First-principles data

Lu6Y6Ni2CuGa3Ge6 (space group P21/m)
functional: GGA-PBEsol
ΔEf: -0.72 eV per atom

Cu15O16 (space group P-1)
functional: r2SCAN+U+rVV10
rigidity modulus: 27 GPa
elastic modulus (E): 75 GPa